| Compound | Symmetry | Case | Functional | Remark | Result |
|---|---|---|---|---|---|
| LiSc2Ni | P4/mmm | - | vdW-DF-C09 | - | electronic DOS in a window of about ±0.4 eV centered on the Fermi energy 0.870 states/eV per atom |
| SnGe3 | R-3 | (11-20) surface plane, 10.3 Å thick | MS-B86bl | doubtful: it includes the strain energy of another functional's geometry | surface formation energy 0.53 J/m2 |
| Hg3Zn2Te5 | R3m | (11-20) surface plane, 4.5 Å thick | DFT (r2SCAN) | - | surface formation energy 0.15 J/m2 |
| TaAu4 | I4/m | - | AM05 | - | electronic DOS in a window of about ±0.4 eV centered on the Fermi energy 0.653 states/eV per atom |